DFT results

Q: What does PBEsol ΔSCF on HSE06 geometries give for an O atom (bonded to 1 Ga at 1.83 Å and 2 Hf at 2.16 to 2.25 Å; 3.1 Å from the defect's centre; 0.8 Å into the amorphous HfO2 from the interface) at In on Hf's site (charge -1; 0.6 Å into the amorphous HfO2 from the interface) in a stack of amorphous InGaZn<sub>4</sub>O<sub>7</sub> with an amorphous HfO<sub>2</sub> overlayer (remark: atoms' shifts narrowly missed their lab check; one small model of the interface)?
A: The ΔE<sub>B</sub>(O 1s) referenced to the average line position inside the a-HfO<sub>2</sub> layer without the defect is 0.05 eV, the initial-state O 1s CLS vs. the mean line of the defect-free a-HfO<sub>2</sub> interior is 0.10 eV and the final-state relaxation component of the oxygen 1s photoemission shift from the average line inside the amorphous HfO<sub>2</sub> before the defect is introduced is -0.05 eV.

Task: estimate the LAK ΔSCF on r2SCAN geometries result for an O atom (of a hydroxyl; neighbours Ga at 1.82 Å (which has 4 O), In at 2.20 Å (4 O); H at 0.979 Å; 0.98 Å from the defect) at interstitial H (charge -1; as a hydroxyl; nearest metals Ga at 2.4 Å, In at 2.8 Å, In at 3.0 Å, In at 3.2 Å and Ga at 3.2 Å) in amorphous In-Ga-Zn-O (In:Ga:Zn = 3:2:1) (remark: a learned potential made the glass; it may ionize in a larger cell; metals trap two of the electrons, and in HSE06 such forms are almost never as stable as charge +1; includes a lasting rearrangement of the glass; without the cell's charged background, about 0.2 eV higher per unit of positive charge).
Answer: O 1s chemical shift in binding energy, referenced to the average of all O sites in the defect-free film 1.03 eV

Q: What does HSE06 ΔSCF on r2SCAN geometries give for Sr on Hf's site next to a vacancy of O in monoclinic HfO2 (P21/c) (charge 0, on the O site with 3 Hf at 2.04 to 2.14 Å, atom: O with 2 Hf at 1.95 to 2.05 Å and 1 Sr at 2.27 Å, 2.3 Å from the defect) (remark: such values missed their lab check)?
A: The O 1s XPS chemical shift vs. the equivalent site in the defect-free crystal is -0.73 eV and the O 1s BE shift referenced to the mean over O sites in the pristine host is -0.99 eV.

Q: What does HSE06 ΔSCF on r2SCAN+rVV10 geometries give for an O atom (in CH3O3S; bonded to S) of the adsorbed product of the step OH* + MeSO3H → O3SMe* + H2O on hydroxylated anatase TiO<sub>2</sub> (001) facet with 4.7 singly coordinated OH groups per nm² (coverage 0.78 per nm²) (remark: not checked against measurements; the real surface's full reconstruction is left out; the product may have lower forms)?
A: The O 1s binding energy minus that of O bonded to S in gaseous CH3SO3H is -0.92 eV.

Q: What does LAK ΔSCF on r2SCAN geometries give for the O atom (of those within 4 Å) whose 1s level changes most at an O vacancy holding one H (charge -1; with two electrons trapped on metals) in amorphous In-Ga-Zn-O (In:Ga:Zn = 1:3:6) (remark: not checked against measurements; a learned potential made the glass; without the cell's charged background, about 0.2 eV higher per unit of positive charge; some sites may ionize in a larger cell; some sites aren't minima in HSE06; some sites include a lasting rearrangement of the glass; most sites are probably less stable than at charge +1)?
A: The avg. ΔBE(O 1s) (31 sites, vs. mean O BE of the defect-free film) is -0.47 eV, the O 1s core-level shift (CLS) from the mean O 1s BE of the defect-free film, minimum across 31 sites is -1.34 eV, the O 1s core-level binding energy shift relative to the O average in the defect-free film (maximum over 31 sites) is 0.18 eV, the O 1s XPS binding energy shift from the oxygen average of the defect-free film, mean of the 4 sites coordinated to 2 Ga and 1 Zn is 0.03 eV, the O 1s XPS binding energy shift from the oxygen average of the defect-free film, mean of the 6 sites coordinated to 1 Ga and 2 Zn is -0.48 eV and the O 1s XPS binding energy shift from the oxygen average of the defect-free film, mean of the 3 sites coordinated to 1 Ga and 3 Zn is -0.27 eV.

Q: What does r2SCAN ΔSCF give for Ir in an interstitial position (Ir<sub>i</sub>) in alpha-quartz silicon(IV) oxide (charge +3, atom: O with 2 Si at 1.71 to 1.72 Å and 1 Ir at 2.14 Å, 2.1 Å from the defect) (remark: such values missed their lab check; less sure, as charge may have moved towards the hole)?
A: The ΔE<sub>B</sub>(O 1s) relative to the perfect crystal is 3.74 eV and the final-state term of the O 1s CLS (referenced to the defect-free bulk) is -0.92 eV.

Q: What does r2SCAN ΔSCF give for substitutional F on the O site paired with substitutional N on the O site (F<sub>O</sub>–N<sub>O</sub>) in hexagonal lanthanum(III) oxide (P-3m1, no. 164) (charge -2, on the O site with 6 La at 2.73 Å and the O site with 4 La at 2.37 to 2.45 Å, atom: O with 4 La at 2.34 to 2.47 Å, 4.0 Å from the defect) (remark: such values missed their lab check)?
A: The O 1s XPS chemical shift vs. the equivalent site in the defect-free crystal is -0.32 eV, the O 1s BE shift referenced to the mean over O sites in the pristine host is -0.19 eV, the initial-state contribution to the O 1s core-level shift relative to the same site in the perfect crystal is -0.24 eV and the final-state term of the O 1s CLS (referenced to the equivalent site in the defect-free bulk) is -0.08 eV.

Task: estimate the r2SCAN ΔSCF result for an O atom (neighbours Ga at 1.75 Å (which has 3 O), In at 2.15 Å (5 O), In at 2.26 Å (7 O); 2.79 Å from the defect) at an O vacancy (charge +2; the missing O was bonded to 2 Ga; nearest metals Ga at 2.2 Å, Ga at 2.7 Å, Ga at 2.9 Å, In at 3.4 Å and In at 3.5 Å) in amorphous InGaO_x (In/Ga = 1/2) (remark: not checked against measurements; a learned potential made the glass; without the cell's charged background, about 0.2 eV higher per unit of positive charge).
Answer: O 1s chemical shift in binding energy, referenced to the average of all O sites in the defect-free film 0.24 eV

Q: What does PBEsol ΔSCF on HSE06+D3(BJ) geometries give for an O atom (bonded to 4 Hf at 2.06 to 2.44 Å; 4.2 Å from the defect's centre; 4.0 Å into the amorphous HfO2 from the other interface) at an O vacancy (charge +2; 6.1 Å into the amorphous HfO2 from the interface) in a stack of 1L MoS<sub>2</sub> covered by amorphous HfO<sub>2</sub> (remark: atoms' shifts narrowly missed their lab check; one small model of the interface; includes a wider rearrangement of the stack)?
A: The ΔE<sub>B</sub>(O 1s) referenced to the average line position inside the a-HfO<sub>2</sub> layer without the defect is 0.61 eV, the initial-state O 1s CLS vs. the mean line of the defect-free a-HfO<sub>2</sub> interior is 0.61 eV and the final-state relaxation component of the oxygen 1s photoemission shift from the average line inside the amorphous HfO<sub>2</sub> before the defect is introduced is 0.00 eV.

Task: estimate the r2SCAN ΔSCF result for an O atom (neighbours In at 2.07 Å (which has 5 O), In at 2.21 Å (5 O), In at 2.26 Å (6 O), In at 2.28 Å (6 O); 2.63 Å from the defect) at interstitial H (charge -1; as H on metal; nearest metals In at 1.8 Å, In at 1.9 Å, Zn at 2.9 Å, In at 3.0 Å and In at 3.2 Å) in amorphous InZnO_x (In/Zn = 2/1) (remark: not checked against measurements; a learned potential made the glass; usually not the lowest form at this charge; without the cell's charged background, about 0.2 eV higher per unit of positive charge).
Answer: O 1s chemical shift in binding energy, referenced to the average of all O sites in the defect-free film -0.17 eV

Task: estimate the HSE06 ΔSCF on r2SCAN geometries result for an O atom (neighbours In at 2.17 Å (which has 5 O), In at 2.27 Å (5 O), In at 2.28 Å (6 O), In at 2.39 Å (5 O); 2.44 Å from the defect) at interstitial H (charge -1; as H on metal; nearest metals In at 1.8 Å, In at 2.1 Å, In at 2.8 Å, In at 2.9 Å and In at 3.5 Å) in amorphous InGaO_x (In/Ga = 3/1) (remark: not checked against measurements; a learned potential made the glass; usually not the lowest form at this charge; without the cell's charged background, about 0.2 eV higher per unit of positive charge).
Answer: O 1s chemical shift in binding energy, referenced to the average of all O sites in the defect-free film -0.34 eV

Q: What does r2SCAN ΔSCF give for an O atom (neighbours In at 2.12 Å (which has 5 O), In at 2.18 Å (5 O), In at 2.19 Å (5 O), In at 2.23 Å (6 O); 2.71 Å from the defect) at an O vacancy (charge +2; the missing O was bonded to 2 In, 1 Ga and 1 Zn; nearest metals In at 2.3 Å, In at 2.5 Å, Ga at 2.5 Å, Zn at 2.5 Å and In at 3.3 Å) in amorphous In-Ga-Zn oxide (In:Ga:Zn = 1:2:1) (remark: not checked against measurements; a learned potential made the glass; without the cell's charged background, about 0.2 eV higher per unit of positive charge)?
A: The O 1s chemical shift in binding energy, referenced to the average of all O sites in the defect-free film is 0.27 eV.

Task: estimate the LAK ΔSCF on r2SCAN geometries result for an O atom (of a hydroxyl; neighbours Zn at 1.98 Å (which has 4 O), Zn at 1.98 Å (4 O), Zn at 2.15 Å (5 O); H at 0.972 Å; 0.97 Å from the defect) at interstitial H (charge -1; as a hydroxyl; nearest metals Zn at 2.4 Å, Zn at 2.5 Å, Zn at 2.5 Å, Zn at 2.8 Å and Zn at 3.1 Å) in amorphous GaZnO_x (Ga/Zn = 1/5) (remark: a learned potential made the glass; it may ionize in a larger cell; metals trap two of the electrons, and in HSE06 such forms are almost never as stable as charge +1; without the cell's charged background, about 0.2 eV higher per unit of positive charge).
Answer: O 1s chemical shift in binding energy, referenced to the average of all O sites in the defect-free film 1.22 eV

Q: What does LAK ΔSCF on r2SCAN geometries give for an O atom (bonded to 1 H at 1.01 Å, 1 Ti at 2.05 Å and 2 Hf at 2.33 to 2.34 Å; bonded to the added H; 2.2 Å into the monoclinic HfO2(010) from the electrode's outer plane) at H on O's site (2.0 Å into the monoclinic HfO2(010) from the electrode's outer plane) in a stack of monoclinic HfO2(010) between TiN(001) electrodes with 7.5 more O per nm² (remark: atoms' shifts narrowly missed their lab check; one small model of the interface; includes a wider rearrangement of the stack; atoms move off their sites)?
A: The ΔBE (O 1s, same atom, with defect minus without) is 1.57 eV.

Q: What does HSE06 ΔSCF on r2SCAN geometries give for an O atom (neighbours Ga at 1.84 Å (which has 4 O), Ga at 1.86 Å (4 O), Ga at 2.05 Å (5 O), In at 2.50 Å (7 O)) in amorphous In-Ga-Zn-O (In:Ga:Zn = 1:4:1) (defect-free, quenched sample 5) (remark: not checked against measurements; a learned potential made the glass)?
A: The O 1s chemical shift in binding energy, referenced to the average of all O sites in the defect-free film is 0.58 eV.

Task: estimate the r2SCAN ΔSCF result for an O atom (bonded to 1 Si at 1.75 Å and 3 Hf at 2.17 to 2.35 Å; bonded to the added Si; 4.1 Å into the monoclinic HfO2(010) from the electrode's outer plane) at Si on Hf's site (3.2 Å into the monoclinic HfO2(010) from the electrode's outer plane) in a stack of monoclinic HfO2(010) between Pt(111) electrodes (remark: atoms' shifts narrowly missed their lab check; one small model of the interface; atoms move off their sites; the shift's zero is unsure by a few tenths of an eV).
Answer: O 1s core-level binding-energy shift ΔE<sub>B</sub> from the mean peak position 3 to 5.5 Å from the metal in monoclinic HfO<sub>2</sub>(010) with the defect absent 1.14 eV